Simulation summary

Formula & Symmetry & Case & Theory & Remark & Result & expt. \\
\hline
K3Li3PAs & R3m, No. 160 & Sn incorporated on the As sublattice, substituted fraction x = 1/4 & hybrid DFT (HSE06) & - & calculated gap between filled and empty levels 0.603 eV; net spin moment of the cell 1 μB; largest spin moment on one atom 0.407 μB & - \\
1T-hafnium(IV) sulfide & P-3m1, No. 164 & 2D form, 1 ML & DFT (r2SCAN) & - & ionization potential 6.7 eV & - \\
cuprite red copper oxide & - & (111) facet, 9.8 Å thick & DFT (PBEsol) & - & mean distance to the nearest neighbour 1.840 Å; distance between the film's outermost nuclei 8.725 Å; shortest distance between two atoms 1.818 Å & - \\
Co3Ag & Pmmn, No. 59 & (100) facet, 8.2 Å thick & DFT (PBEsol) & - & mean distance to the nearest neighbour 2.433 Å; distance between the film's outermost nuclei 6.597 Å; shortest distance between two atoms 2.376 Å & - \\
WMoSeTe3 & C2/m, No. 12 & 2D form, 1 ML & rev-vdW-DF2 & doubtful & electron affinity 4.0 eV & - \\
Mg2TiGeO6 & R3, No. 146 & neutral antisite Mg on the Ge sublattice, simulation box of 40 atoms & DFT (PBE) & - & net spin moment of the cell 1.999 μB; largest spin moment on one atom 0.218 μB & - \\
hafnium oxysulfide & P213, No. 198 & (001) facet, 8.4 Å thick & DFT (PBEsol) & - & electron affinity 3.0 eV & - \\
tetragonal zirconium(IV) oxide & - & (100) facet, 16.3 Å thick & DFT (PBE) & - & electron affinity 2.2 eV & ZrO2 (phase not stated): electron affinity = 2.07 eV \\
NbW & Cmmm & (100) surface, 11.2 Å film & MACE-MPA-0 (machine-learned potential) & - & surface energy 3.0 J/m² & - \\
zircon-type ZrSiO4 & - & - & DFT (PBEsol) & - & density 4.644 g/cm³; mean distance to the nearest neighbour 1.720 Å; lattice constant c 5.990 Å; mean distance from Zr to its 8 nearest neighbours 2.193 Å & density = 4.7 g/cm³ (zircon, mineral), a = 6.607, c = 6.009 Å (zircon, natural, slightly radiation-damaged, R200 size fraction, X-ray powder diffraction) \\
InGaSe2 & P63mc & sheet, 3 layers & PBE+D3(BJ) & doubtful & ionization potential 5.2 eV & - \\
Si4GeC3 & P-43m, No. 215 & neutral antisite Ge on the Si sublattice, simulation box of 32 atoms & DFT (PBEsol) & - & density of states within about 0.4 eV of the Fermi level 0.120 states/eV per atom & - \\